DFT results

* initially bare amorphous HfO2, then modified (added HBr: 7.5 per nm²), recoil ejection of HfBr3 from the surface, kick along the outward normal to the group HfBr3 as a whole, which has 2 Hf-Br and 1 Hf-O bonds to the surface and whose Hf lies 1.29 Å below the highest atom, 1.19 nm² cell at 0 K: DFT-r2SCAN (remark: a learned potential made the glass) mean length of its Hf-Br bonds to the surface before the kick 2.88 Å, hafnium–oxygen bond length to the surface before the kick 2.08 Å, mean Hf-Br bond length within the group before the kick 2.50 Å, pre-recoil total Bader charge of the fragment 0.58 e, initial Bader charge of the Hf recoil atom 2.28 e, mean Bader charge on the bonded Br neighbors before the kick -0.66 e